Compound; Space group; System; Method; Binding energy Eb of the defect pair (negative for attraction) [eV]
Ta4PdIr11 intermetallic; Amm2; close pair; MACE-MPA-0 (machine-learned potential); -0.065